{"compound": "Fe2Ni", "space_group": "C2/m", "method": "r²SCAN", "nearest-neighbour Fe–Ni distance [Å]": 2.43}
{"compound": "SrMn4P2", "space_group": "Cmmm", "method": "r²SCAN", "nearest-neighbour Mn–P distance [Å]": 2.38, "nearest-neighbour Sr–P distance [Å]": 3.23}
{"compound": "Hf2Mo3B4", "space_group": "Pnma", "method": "r²SCAN", "NN B–B separation [Å]": 1.89, "nearest-neighbour Mo–B distance [Å]": 2.28, "nearest-neighbour Hf–B distance [Å]": 2.46}
{"compound": "LaY3Sb4", "space_group": "Cmmm", "method": "r2SCAN+rVV10", "nearest-neighbour Y–Sb distance [Å]": 3.08, "nearest-neighbour La–Sb distance [Å]": 3.19}
{"compound": "Hf6Fe2N", "space_group": "P2_1/c", "method": "r²SCAN", "nearest-neighbour Hf–N distance [Å]": 2.21, "nearest-neighbour Hf–Fe distance [Å]": 2.48}
{"compound": "BaCu4SnP2", "space_group": "P4/mmm", "method": "r²SCAN", "nearest-neighbour Cu–P distance [Å]": 2.27, "nearest-neighbour Cu–Sn distance [Å]": 2.67, "nearest-neighbour Ba–P distance [Å]": 3.41}
{"compound": "Ba3GaAs3", "space_group": "Pnma", "method": "r2SCAN+rVV10", "nearest-neighbour Ga–As distance [Å]": 2.52, "nearest-neighbour Ba–Ga distance [Å]": 3.25, "nearest-neighbour Ba–As distance [Å]": 3.28}
{"compound": "Pd14AuGe", "space_group": "Amm2", "method": "r²SCAN", "nearest-neighbour Pd–Ge distance [Å]": 2.73, "NN Pd–Pd separation [Å]": 2.74, "nearest-neighbour Pd–Au distance [Å]": 2.75}
{"compound": "Hf2Co2Ir2InAl", "space_group": "P-4m2", "method": "r²SCAN", "nearest-neighbour Hf–Ir distance [Å]": 2.68, "nearest-neighbour Ir–Al distance [Å]": 2.68, "nearest-neighbour Hf–Co distance [Å]": 2.69, "nearest-neighbour Co–In distance [Å]": 2.76}
{"compound": "Ti3Ru2Zn", "space_group": "P4/mmm", "method": "r²SCAN", "nearest-neighbour Ti–Ru distance [Å]": 2.64, "nearest-neighbour Ti–Zn distance [Å]": 2.70}
{"compound": "BaTaV2O8", "space_group": "P1", "method": "r2SCAN+U", "nearest-neighbour V–O distance [Å]": 1.64, "nearest-neighbour Ta–O distance [Å]": 1.89, "nearest-neighbour Ba–O distance [Å]": 2.80}
{"compound": "Ba3Ga2Al4", "space_group": "C2/m", "method": "r²SCAN", "NN Al–Al separation [Å]": 2.59, "nearest-neighbour Ga–Al distance [Å]": 2.61, "NN Ba–Ba separation [Å]": 3.45, "nearest-neighbour Ba–Al distance [Å]": 3.48}
{"compound": "ScPd", "space_group": "Cmcm", "method": "r²SCAN", "nearest-neighbour Sc–Pd distance [Å]": 2.69}
{"compound": "In2VF4", "space_group": "Pbam", "method": "r2SCAN+U", "nearest-neighbour V–F distance [Å]": 2.07, "nearest-neighbour In–F distance [Å]": 2.42}
{"compound": "Cr2Mn4Zn3N3", "space_group": "C2/c", "method": "r²SCAN", "nearest-neighbour Cr–N distance [Å]": 2.00, "nearest-neighbour Mn–N distance [Å]": 2.03, "nearest-neighbour Mn–Zn distance [Å]": 2.71}
{"compound": "Ac3MoN5", "space_group": "I4/mcm", "method": "r²SCAN", "nearest-neighbour Mo–N distance [Å]": 1.85, "nearest-neighbour Ac–N distance [Å]": 2.58}
{"compound": "RbSmP4O12", "space_group": "C2/c", "method": "r²SCAN", "nearest-neighbour P–O distance [Å]": 1.48, "nearest-neighbour Sm–O distance [Å]": 2.40, "nearest-neighbour Rb–O distance [Å]": 2.88}
{"compound": "Ca3Fe2Cu2As4", "space_group": "P2/c", "method": "r²SCAN", "nearest-neighbour Cu–As distance [Å]": 2.36, "nearest-neighbour Fe–As distance [Å]": 2.43, "nearest-neighbour Ca–As distance [Å]": 2.94}
{"compound": "NiBi3", "space_group": "P2_1/m", "method": "r2SCAN+rVV10", "nearest-neighbour Ni–Bi distance [Å]": 2.69}
{"compound": "K3Au3Bi2", "space_group": "R-3m", "method": "r2SCAN+rVV10", "nearest-neighbour Au–Bi distance [Å]": 2.78, "NN K–K separation [Å]": 3.38, "nearest-neighbour K–Bi distance [Å]": 3.50}
{"compound": "Zr6CuAg", "space_group": "I4/mmm", "method": "r²SCAN", "nearest-neighbour Zr–Ag distance [Å]": 2.94, "nearest-neighbour Zr–Cu distance [Å]": 2.94, "NN Zr–Zr separation [Å]": 3.17}
{"compound": "YAgAu6", "space_group": "C2/m", "method": "r²SCAN", "nearest-neighbour Ag–Au distance [Å]": 2.86, "NN Au–Au separation [Å]": 2.91, "nearest-neighbour Y–Au distance [Å]": 2.98}
{"compound": "FeTaNbO6", "space_group": "P4_2nm", "method": "r2SCAN+U", "nearest-neighbour Nb–O distance [Å]": 1.97, "nearest-neighbour Ta–O distance [Å]": 1.97, "nearest-neighbour Fe–O distance [Å]": 2.10}
{"compound": "Ag6Br5Cl", "space_group": "P3m1", "method": "r2SCAN+rVV10", "nearest-neighbour Ag–Cl distance [Å]": 2.62, "nearest-neighbour Ag–Br distance [Å]": 2.69}
{"compound": "NaLaCu2As2", "space_group": "P-3m1", "method": "r²SCAN", "nearest-neighbour Cu–As distance [Å]": 2.43, "nearest-neighbour Na–Cu distance [Å]": 3.10, "nearest-neighbour La–As distance [Å]": 3.12}
{"compound": "Ag2In2Te3S", "space_group": "C2", "method": "r2SCAN+rVV10", "nearest-neighbour Ag–S distance [Å]": 2.52, "nearest-neighbour In–S distance [Å]": 2.52, "nearest-neighbour Ag–Te distance [Å]": 2.77, "nearest-neighbour In–Te distance [Å]": 2.78}
{"compound": "RbAgPS3", "space_group": "C2/m", "method": "r2SCAN+rVV10", "nearest-neighbour P–S distance [Å]": 1.99, "nearest-neighbour Ag–S distance [Å]": 2.36, "nearest-neighbour Rb–S distance [Å]": 3.39}
{"compound": "Y6Bi3SbTe2", "space_group": "C2/m", "method": "r2SCAN+rVV10", "nearest-neighbour Y–Sb distance [Å]": 3.06, "nearest-neighbour Y–Bi distance [Å]": 3.08, "nearest-neighbour Y–Te distance [Å]": 3.13}
{"compound": "Zr2Ni9Ge", "space_group": "P4/mmm", "method": "r²SCAN", "nearest-neighbour Ni–Ge distance [Å]": 2.48, "NN Ni–Ni separation [Å]": 2.48, "nearest-neighbour Zr–Ni distance [Å]": 2.60}
{"compound": "Ag2BiTe3", "space_group": "Cmcm", "method": "r2SCAN+rVV10", "nearest-neighbour Ag–Te distance [Å]": 2.92, "nearest-neighbour Bi–Te distance [Å]": 3.01}
{"compound": "Nb2Se3", "space_group": "C2/m", "method": "r²SCAN", "nearest-neighbour Nb–Se distance [Å]": 2.57}
{"compound": "CsCl-type PrZn", "method": "r²SCAN", "nearest-neighbour Pr–Zn distance [Å]": 3.21}